Computed values

When Pb4CdTeSe4 (I4/m) is calculated with DFT-LDA (remark: doubtful: it includes the strain energy of another functional's geometry), the formation energy is -0.44 eV/atom.
We ran vdW-DF-cx on La2YLuPSbBi2 (Pm, no. 6) (remark: doubtful: it includes the strain energy of another functional's geometry) and found that its formation energy is -1.12 eV/atom.
When Nb2Ru2CN2 (Imm2, no. 44) is calculated with r2SCAN+SOC, the formation energy is -0.28 eV/atom.
When Ag2SbGaO4 (P-3m1) is calculated with r2SCAN meta-GGA, the formation energy is -0.91 eV/atom.
When Hf2ZrAl (P4/mmm) is calculated with MACE-MPA-0 (machine-learned potential), the formation energy is -0.26 eV/atom.
When Cd3Hg2SSe4 (R3m) is calculated with BEEF-vdW, the formation energy is -0.41 eV/atom.
We ran r2SCAN meta-GGA on rhombohedral barium titanate and found that its formation energy is -3.46 eV/atom. In experiments on BaTiO3 (P4mm), the formation enthalpy is -3.4405 eV/atom (298 K).
We ran r2SCAN meta-GGA on high-temperature hexagonal barium aluminate and found that its formation energy is -3.32 eV/atom. Experimentally, BaAl2O4 (P63) has a formation enthalpy of -2327.6 kJ/mol, or -3.4462 eV/atom (298 K).
When HfWPtS6 (hafnium tungsten platinum sulfide) (P3m1, no. 156) is calculated with rVV10, the formation energy is -0.88 eV/atom.
When scheelite-type calcium molybdate is calculated with DFT-LDA, the formation energy is -2.91 eV/atom. As measured, it has a formation enthalpy of -369.5 kcal/mol (298 K).
When Mo3Ge (molybdenum germanide) (P4/mmm, no. 123) is calculated with r2SCAN meta-GGA, the formation energy is 0.13 eV/atom. In experiments on Mo3Ge (Pm-3n), the formation enthalpy is -0.0544 eV/atom.
When BaSe2S (P-421m, no. 113) is calculated with r2SCAN meta-GGA, the formation energy is -1.22 eV/atom.
We ran r2SCAN meta-GGA on CsBr2 (C2/m) and found that its formation energy is -1.52 eV/atom.
When Sr3Al2O6 (tristrontium aluminate) (I4/mmm, no. 139) is calculated with DFT (PBEsol), the formation energy is -2.99 eV/atom. In the lab, Sr3Al2O6 (Pa-3) shows a formation enthalpy of -3544.7 kJ/mol (298 K).
We ran BEEF-vdW on IrGaAl2 intermetallic (Cmcm, no. 63) and found that its formation energy is -0.51 eV/atom.
When WGeSi (P4/mmm, no. 123) is calculated with LAK, the formation energy is 0.03 eV/atom.
When TaNbAsP (Cm) is calculated with PET-MAD-S 1.6 (machine-learned potential), the formation energy is -0.89 eV/atom.
We ran OFR2 on Sr2Au intermetallic (Fm-3m, no. 225) and found that its formation energy is -0.47 eV/atom.
We ran r2SCAN meta-GGA on SrNiLiGa intermetallic (R3m, no. 160) and found that its formation energy is -0.27 eV/atom.
When LiCd2InS4 (lithium cadmium indium sulfide) (I-42m, no. 121) is calculated with HSE06 hybrid DFT, the formation energy is -0.93 eV/atom.
We ran r2SCAN meta-GGA on In3AlGa2P5Bi (Cm, no. 8) and found that its formation energy is -0.34 eV/atom.
When Cs2Hg3Zr2S8 (P-1) is calculated with HSE06 hybrid DFT, the formation energy is -1.05 eV/atom.
When KBSiS4 (I-4, no. 82) is calculated with r2SCAN meta-GGA, the formation energy is -0.79 eV/atom.
When wurtzite magnesium selenide is calculated with DFT (PBEsol), the formation energy is -1.22 eV/atom. Measurements on MgSe (NaCl type (B1), Fm-3m) find a formation enthalpy of -272 kJ/mol (298 K).